Simulation summary

crystal  space group  method  result
SrAu3Ag2  P6/mmm  SevenNet-0 (machine-learned potential)  shear modulus (Hill average) 19.63 GPa; Young's modulus (Hill average) 54.14 GPa; elastic constant C11 90.88 GPa; elastic constant C12 54.64 GPa; elastic constant C13 64.63 GPa; elastic constant C33 142.2 GPa
Ni6SnSb  P-6m2, No. 187  SevenNet-l3i5 (machine-learned potential)  volume 13 Å³ per atom